formula  space group  method  remark  volume [Å³ per atom]
CaLaO4  Cm, #8  PBEsol  -  15
TiVO4  Pmma  MACE-MPA-0 (machine-learned potential)  -  12
MnFeCoPd  P4mm, #99  r²SCAN  doubtful: it relaxed to a cell whose proportions differ from the given one's by over 8%  13
LaZn3Si  Fmm2, #42  HSE06  -  19
MoPt2Ag  P4/mmm, #123  PBEsol  -  15
HfZr5GaSb2  Amm2  PBEsol  -  21
Ca8PdAu5Zn2  Fmm2, #42  r²SCAN  -  25
MgCd8  I4/mmm, #139  HSE06  -  22
KLi2LuSb2  P-3m1  HSE06  -  27
Ba2AuCu  R3m, #160  PBEsol  -  36
calcium thiosilicate  Fddd, #70  PBEsol+D3(BJ)-ATM  -  23
In2GeSTe2  Fmm2, #42  MACE-MPA-0 (machine-learned potential)  -  28